First-principles data

amorphous Ti$_{60}$B$_{15}$N$_{25}$ (a-Ti$_{60}$B$_{15}$N$_{25}$), amorphized by a melt-quench cycle by DFT-PBEsol (remark: some light atoms bonded to each other; a learned potential made the glass) => typical B–B nearest-neighbor distance 1.75 Å, typical distance from B to its nearest N neighbor 2.95 Å, typical distance from B to its nearest Ti neighbor 2.23 Å, typical N–N nearest-neighbor distance 2.81 Å, typical distance from N to its nearest Ti neighbor 2.00 Å, typical Ti–Ti nearest-neighbor distance 2.70 Å